Within GAM, NbWMo3 in Cmcm is found to have an atomic volume of 16.2 Å^3/atom.
tetragonal LaAgO in P4/nmm was studied in DFT-HSE06, where its bulk elastic modulus equals 58 GPa.
Within PBEsol+D3, monoclinic K$_{4}$H$_{2}$ClBr in P2/m is found to have a G$_{H}$ of 8.34 GPa, a Young's modulus E in the Hill approximation of 20.85 GPa, a ν$_{H}$ of 0.249, a v$_{L}$ (polycrystal) of 3.469 km/s and a transverse acoustic velocity v$_{T}$ in polycrystalline form of 2.004 km/s.
Within DFT-PBEsol, rhombohedral LaPt$_{4}$Al$_{3}$ in R$\bar{3}$m is found to have a DOS within ~0.2 eV of E$_{F}$ of 0.288 states/eV per atom, a G$_{H}$ of 60.44 GPa, a Young's modulus E in the Hill approximation of 158.9 GPa, a single-crystal elastic constant C11 of 250.1 GPa, a single-crystal elastic constant C12 of 126.1 GPa and a single-crystal elastic constant C13 of 94.04 GPa.